Calculated properties

Compound, Symmetry, Theory, Remark, Mean altermagnetic splitting in HSE06 [eV]
Li2Ni4TeO8, I4/mmm, a study of an altermagnet's splitting in HSE06 (with r²SCAN+U's k-mesh correction), -, 0.018
GaCrO3, R3c, a test of r²SCAN+U's magnetic order (no splitting calculated), -, 0.000
CrVICl3, C2/c, a study of an altermagnet's splitting in HSE06 (with r²SCAN+U+rVV10's k-mesh correction), -, 0.058
NiBaS2, I2_12_12_1, a study of an altermagnet's splitting in HSE06 (with r²SCAN's k-mesh correction), -, 0.051
NiCaSi2O6 clinopyroxene, -, a test of r²SCAN+U's magnetic order (no splitting calculated), -, 0.000
NaCuFe2S4, Cm, a study of an altermagnet's splitting in HSE06 (with r²SCAN's k-mesh correction), from a coarse k-mesh, 0.100
RhLa2O4, Cmce, a test of r²SCAN's magnetic order (no splitting calculated), -, 0.000
CoRbF4, C2/c, a study of an altermagnet's splitting in HSE06 (with r²SCAN+U's k-mesh correction), from a coarse k-mesh, 0.021
Mn2Cu2GeTe4, Fmm2, a study of an altermagnet's splitting in HSE06 (with r²SCAN's k-mesh correction), from a coarse k-mesh, 0.037
V2Cl5F, Fdd2, a study of an altermagnet's splitting in HSE06 (with r²SCAN's k-mesh correction), -, 0.038
NaPrMn2O6, Cmmm, a test of r²SCAN's magnetic order (no splitting calculated), -, 0.000
MnLi2OSe, P4_2/mmc, a test of r²SCAN's magnetic order (no splitting calculated), -, 0.000
OsSr2NaO6, P2_1/c, a test of r²SCAN's magnetic order (no splitting calculated), -, 0.000
KMnO2, C2/m, a test of r²SCAN's magnetic order (no splitting calculated), -, 0.000
VMnLiO4, Cmcm, a test of r²SCAN's magnetic order (no splitting calculated), -, 0.000
TaRb2Cl6, I4/mmm, a test of r²SCAN+rVV10's magnetic order (no splitting calculated), -, 0.000